Task: estimate the HSE06 on r²SCAN geometries result for an O atom (bonded to 1 In and 2 Ga; 3.45 Å from the defect) at an O vacancy (charge +2; the missing O was bonded to 2 Ga and 1 Zn; nearest metals Zn at 2.3 Å, Ga at 2.5 Å, Ga at 2.7 Å, In at 3.3 Å and Ga at 3.8 Å) in amorphous InGaZnO4 of low density (5.24 g/cm³) (remark: such values missed their lab check; a learned potential made the glass; includes a lasting rearrangement of the glass).
Answer: ¹⁷O quadrupolar coupling constant C_Q 2.90 MHz

Task: estimate the r2SCAN result for an O atom (bonded to 3 In and 1 Zn; 3.01 Å from the defect) at interstitial H (charge +1; as a hydroxyl; nearest metals In at 2.6 Å, In at 2.6 Å, In at 2.7 Å, Ga at 2.8 Å and Ga at 2.9 Å) in a-In–Ga–Zn–O with cation ratio In:Ga:Zn = 3:1:2 (remark: such values missed their lab check; a learned potential made the glass).
Answer: ¹⁷O quadrupolar coupling constant C_Q 2.23 MHz and η_Q 0.88

Task: estimate the r2SCAN result for an O atom (bonded to 3 In and 1 Zn; 3.15 Å from the defect) at interstitial H (charge +1; as a hydroxyl; nearest metals Zn at 2.5 Å, In at 2.6 Å, In at 2.6 Å, Zn at 2.6 Å and Zn at 2.9 Å) in amorphous In-Zn-O with In:Zn = 1:1 (remark: such values missed their lab check; a learned potential made the glass; includes a lasting rearrangement of the glass).
Answer: ¹⁷O quadrupolar coupling constant C_Q -2.14 MHz and η_Q 0.32

Q: What does HSE06 on r²SCAN geometries give for an O atom (bonded to 2 Ga and 1 Zn at 1.83 to 2.04 Å) in a-In–Ga–Zn–O with cation ratio In:Ga:Zn = 1:3:2 (pristine, quenched model 3) (remark: such values missed their lab check; a learned potential made the glass; the sign means little, as η is near 1)?
A: The ¹⁷O quadrupolar coupling constant C_Q is -4.83 MHz.

Q: What does r²SCAN with semicore states give for an O atom (bonded to 3 In and 1 Zn at 2.00 to 2.61 Å) in a-In–Ga–Zn–O with cation ratio In:Ga:Zn = 2:1:2 (pristine, quenched model 3) (remark: such values missed their lab check; a learned potential made the glass)?
A: The ¹⁷O quadrupolar coupling constant C_Q is 3.24 MHz.

Q: What does r2SCAN give for an O atom (bonded to 1 In and 3 Zn; 2.70 Å from the defect) at an O vacancy holding two H (charge +2; as one H on metal and a hydroxyl; the missing O was bonded to 3 In and 1 Zn; nearest metals Zn at 2.1 Å, In at 2.1 Å, In at 2.2 Å, In at 2.7 Å and Zn at 2.8 Å) in amorphous In-Zn-O with In:Zn = 1:3 (remark: such values missed their lab check; a learned potential made the glass)?
A: The ¹⁷O quadrupolar coupling constant C_Q is 2.64 MHz and the η_Q is 0.89.

Task: estimate the LAK on r²SCAN geometries result for an O atom (bonded to 3 Ga; 3.52 Å from the defect) at interstitial H (charge +1; as a hydroxyl; nearest metals Ga at 2.4 Å, Ga at 2.5 Å, Ga at 2.7 Å, Ga at 3.1 Å and Ga at 3.3 Å) in amorphous Ga2O3 (remark: such values missed their lab check; a learned potential made the glass; includes a lasting rearrangement of the glass).
Answer: ¹⁷O quadrupolar coupling constant C_Q 4.93 MHz

Task: estimate the LAK on r²SCAN geometries result for an O atom (bonded to 3 In; 2.85 Å from the defect) at interstitial H (charge -1; as a hydroxyl; nearest metals In at 2.3 Å, In at 2.6 Å, In at 2.7 Å, In at 2.8 Å and In at 3.0 Å) in amorphous In2O3 (remark: such values missed their lab check; a learned potential made the glass; it may ionize in a larger cell; metals trap two of the electrons, and in HSE06 such forms are almost never as stable as charge +1; includes a lasting rearrangement of the glass).
Answer: ¹⁷O quadrupolar coupling constant C_Q 5.30 MHz